DFT results

Crystal  Space group  Case  Functional  Substitution energy [eV]
HfSi5N8  Pm, monoclinic  Ga_Si defect (site 5 of 5), 1 in every 15 substituted  PET-OMat-S (machine-learned potential)  2.8